Calculated properties

When rutile GeO2 (P42/mnm) is calculated with PBE0, the calculated smallest direct gap is 4.336 eV. Experiment gives it a band gap of 4.68 eV (rutile).
When ordered LiI0.75Br0.25 (Pm-3m) is calculated with DFT-LDA, the calculated band gap is 3.96 eV.